First-principles data

Formula & Theory & Remark & Log10 of the forward rate constant in s⁻¹ (200 °C, per site at unit coverages) & Log10 of the forward rate constant in s⁻¹ (300 °C, per site at unit coverages) & Log10 of the forward rate constant in s⁻¹ (400 °C, per site at unit coverages) \\
\hline
*N$_{2}$H$_{4}$ + *Cl → *NH$_{2}$NH + *HCl on Ir(111) & harmonic transition-state theory on RPBE//rev-vdW-DF2 & a lower minimum lies just before the saddle & 7.2 & 8.5 & 9.4 \\